Simulation summary

We ran r2SCAN+U on SrFe3(PO4)3 (Imma) and found that its shear modulus is 58 GPa and its elastic modulus is 149 GPa.